Calculated properties

rhombohedral RuLi4H6 [R-3c], neutral lithium vacancy (V_Li) (8-fold site), 44-atom cell by DFT-HSE06 → average outward movement of the atoms coordinating the defect site 0.119 angstrom, maximum displacement of a host atom from its unrelaxed position 0.158 angstrom
Al2SnWO8 [Cm], neutral Al vacancy (site 2 of 2), 36-atom cell by DFT-PBEsol → average outward movement of the atoms coordinating the defect site 0.161 angstrom, maximum displacement of a host atom from its unrelaxed position 0.418 angstrom
tetragonal Al3P2As [P-4m2], neutral aluminum antisite on the arsenic site (Al_As), 48-atom cell by DFT-r2SCAN → average outward movement of the atoms coordinating the defect site 0.118 angstrom, maximum displacement of a host atom from its unrelaxed position 0.139 angstrom
tetragonal Sn8IrCa2 [P4/mmm], neutral calcium antisite on the tin site (Ca_Sn) (site 3 of 3), 33-atom cell by DFT-r2SCAN → average outward movement of the atoms coordinating the defect site 0.063 angstrom, maximum displacement of a host atom from its unrelaxed position 0.207 angstrom
tetragonal Ni2Cr [I4/mmm], neutral chromium vacancy (V_Cr), 27-atom cell by DFT-r2SCAN → average outward movement of the atoms coordinating the defect site -0.007 angstrom, maximum displacement of a host atom from its unrelaxed position 0.035 angstrom
Fr2GeP2 [Ibam], neutral Ge-on-P antisite, 30-atom cell by DFT-HSE06 → average outward movement of the atoms coordinating the defect site 0.010 angstrom, maximum displacement of a host atom from its unrelaxed position 0.122 angstrom
tetragonal Zn2Cu3Ta [P4/mmm], neutral zinc antisite on the copper site (Zn_Cu) (14-fold site), 24-atom cell by DFT-r2SCAN → average outward movement of the atoms coordinating the defect site 0.023 angstrom, maximum displacement of a host atom from its unrelaxed position 0.040 angstrom
monoclinic Ga4CoCa [P21/m], neutral calcium vacancy (V_Ca), 24-atom cell by DFT-r2SCAN → average outward movement of the atoms coordinating the defect site -0.086 angstrom, maximum displacement of a host atom from its unrelaxed position 0.218 angstrom
monoclinic CaTa2O6 (calcium metatantalate) [C2/m], neutral tantalum antisite on the calcium site (Ta_Ca), 36-atom cell by DFT-r2SCAN → average outward movement of the atoms coordinating the defect site -0.330 angstrom, maximum displacement of a host atom from its unrelaxed position 0.424 angstrom
hexagonal SnZr3Te8 [P63mc], neutral zirconium vacancy (V_Zr), 24-atom cell by DFT-r2SCAN → average outward movement of the atoms coordinating the defect site -0.159 angstrom, maximum displacement of a host atom from its unrelaxed position 1.207 angstrom
D022 MoNi3 [I4/mmm], neutral Ni vacancy (site 1 of 2), 36-atom cell by DFT-r2SCAN → average outward movement of the atoms coordinating the defect site -0.036 angstrom, maximum displacement of a host atom from its unrelaxed position 0.066 angstrom
monoclinic ScY4Se7 [Cm], neutral yttrium vacancy (V_Y) (site 2 of 4), 36-atom cell by DFT-r2SCAN → average outward movement of the atoms coordinating the defect site 0.034 angstrom, maximum displacement of a host atom from its unrelaxed position 0.216 angstrom